Compound  Case  Functional  Remark  Result
Σ25 (430)[001] symmetric tilt grain boundary in CsCl-type IrAl  -  DFT (r2SCAN)  not checked against measurements; a lower structure may exist  interfacial energy of the grain boundary 1.393 J/m2; V_exc per unit area 0.39 Å
Si(OH)2O(SiH2O)2 ring + HF2⁻ reaction (aqueous, Si-O cleavage at Si(OH)2-O, strained SiO2 cluster model)  3 additional explicit water molecules, 1 M etchant, associative mechanism  r²SCAN-D4/SMD//B3LYP-D4  this method missed its lab check  ΔG(separated reactants → reactant complex) at 25 °C 5.2 kJ/mol; free energy of the Si–F bond-forming transition state TS1 relative to the isolated reactants at 25 °C 35.0 kJ/mol; ΔG(separated reactants → intermediate adduct) at 25 °C 21.6 kJ/mol; free-energy change from the separated reactants to the second transition state (Si–O bond scission accompanied by hydrogen transfer) at 25 °C 25.7 kJ/mol; G(product complex) − G(separated reactants) at 25 °C -19.2 kJ/mol
InP  B atom occupying an In lattice site (B(In)), ground-state configuration in each charge state  hybrid DFT (HSE06)  -  ΔE_f (q = 0) at a hydrostatic volume change ΔV/V_0 = -1.5% -252 meV; ΔE_f (q = 0) at a hydrostatic volume change ΔV/V_0 = +1.5% 241 meV; change in defect formation energy at -2% biaxial strain in the (001) plane for charge state 0 -308 meV; change in defect formation energy at +2% biaxial strain in the (001) plane for charge state 0 302 meV; change in defect formation energy at -1% strain under uniaxial stress along [110], charge state 0 -76 meV; change in defect formation energy at +1% strain under uniaxial stress along [110], charge state 0 75 meV
Ni in place of one Al atom 4.9 Å below the Al/Sc-terminated Al3Sc(111) surface  -  rev-vdW-DF2  -  Ni z-coordinate relative to the top atoms of the clean slab (positive towards vacuum) -4.93 Å; deviation of the nickel atom from the regular lattice position 0.06 Å; d_min(Ni–Al) 2.75 Å; d_min(Ni–Sc) 2.89 Å; Bader net atomic charge Q(Ni) -1.08 e; largest atomic displacement in the host lattice 0.15 Å